Computed values

Q: What does r2SCAN+D3(BJ) give for SnTeS4 (P-1) (+1% biaxial strain in the (100) plane, other dimensions held)?
A: The conduction-band effective mass is 0.56 m₀.

Q: What does r²SCAN give for GeSc$_2$S$_4$ (Cccm)?
A: The conduction-band effective mass is 0.51 m₀.

Q: What does r²SCAN give for CrGd$_2$O$_6$ (I$\bar{4}$2m) (remark: doubtful)?
A: The conduction-band effective mass is 1.55 m₀.

Q: What does AM05 give for CaLi$_2$GeSe$_4$ (I$\bar{4}$2m)?
A: The conduction-band effective mass is 0.37 m₀.

Q: What does rMS-RPBEl give for Ca$_4$As$_2$HBr (R$\bar{3}$m)?
A: The conduction-band effective mass is 0.65 m₀.

Task: estimate the optB88-vdW result for C$_2$HCl$_5$ (Pnma) (at 1.5 GPa).
Answer: conduction-band effective mass 2.22 m₀

Q: What does TM give for Li$_3$SbO$_4$ (lithium orthoantimonate) (I4/mmm) (at the lattice parameters of Li$_3$UO$_4$)?
A: The conduction-band effective mass is 0.50 m₀.

Task: estimate the LDA result for rhombohedral KNbO3 (R3m) (+2.25% shear strain between [11-20] and [1-100]).
Answer: conduction-band effective mass 0.39 m₀